Simulation summary

crystal & space group & case & theory & remark & result \\
\hline
4H-SiC & - & phosphorus interstitial, 4H structure, charge state +1, electron-phonon scattering not included, defect density 1e20 cm^-3 & r2SCAN + T-matrix and Boltzmann transport & this method missed its lab check on dopants that give free carriers; the defect's scattering is probably a little low & κ$_{L}$ (⊥ c, 300 K) 164 W/m·K; κ$_{L}$ ∥ c at 300 K 144 W/m·K \\
the aqueous equilibrium [Hg(H2O)6]²⁺ + C2H3O2⁻ ⇌ [Hg(C2H3O2)(H2O)3]⁺ + 3 H2O & - & ligand, in any protonation state: acetate & DLPNO-CCSD(T)/CBS//B3LYP-D4 plus ωB97M-V/SMD solvation with no outer waters & the same calculation in ωB97M-V/SMD missed its lab check; the method's mean absolute error on like measurements is 9.5 log units & log10 of the stability constant at 25 °C 14.2 \\
GaP & F-43m & Se substituting for P at the (111) coherent twin boundary, rotation twin, charge state +1, relative to the same bulk site on the lower-energy side of the polar boundary & HSE06 on r2SCAN geometries (VASP) & not checked against measurements; uncertain by about 0.005 eV from the potential step across the fault & site energy at 1.2 Å from the fault center toward the cation face (hexagonal stacking) -0.022 eV; site energy at 2.0 Å from the fault center toward the anion face (cubic stacking) 0.001 eV \\
Al(N(CH$_{3}$)$_{2}$)I2 adspecies on the Al-terminated (110) surface of Al$_{3}$Ti & - & - & detailed balance with unit sticking on rev-vdW-DF2 & this method missed its lab check on binding energies & log10(k$_{d}$/s⁻¹) for desorption at 200 °C -9.4; log10(k$_{d}$/s⁻¹) for desorption at 300 °C -4.5; log10(k$_{d}$/s⁻¹) for desorption at 400 °C -1.1 \\
product complex of the gas-phase protolysis Rh(C2H4)2(acac) + HCl → Rh(C2H4)2Cl + Hacac & - & singlet; Hacac: acetylacetone (enol), acac: acetylacetonate & ωB97X-D3(BJ) & - & rhodium–oxygen distance for the bond that the reaction cleaves 2.14 angstrom; Mayer bond order (MBO) of the Rh–O bond cleaved during the reaction 0.18; hydrogen–chlorine distance for the bond that the reaction cleaves 4.12 angstrom; Mayer bond order (MBO) of the H–Cl bond cleaved during the reaction 0.00; rhodium–chlorine distance for the bond that the reaction forms 2.33 angstrom; Rh-Cl Mayer bond order (bond formed by the reaction) 0.74 \\
gas-phase ion-pair formation e⁻ + Hnacnac → CH3NC(CH3)CHCCH3⁺ (rearranged) + NHMe⁻ + e⁻ & - & parent molecule: N,N'-dimethyl-2,4-pentanediimine (enamine) & ωB97M-V//ωB97X-D3(BJ) & not checked against measurements & thermodynamic threshold (T = 0 K) 9.10 eV \\
SiF$_{4}$ on the fully Si–CH$_{3}$ terminated Si(111) surface & - & undissociated, 0.87 molecules/nm² & r2SCAN+rVV10 & not checked against measurements & adsorption energy E$_{ads}$ (negative = exothermic) -0.22 eV \\
gas-phase reaction GeH2Me2 → GeH2Me + Me & - & - & CCSD(T)//PBE0-D3(BJ) & - & ΔH$_{diss}$(298 K) of the bond 331.8 kJ/mol \\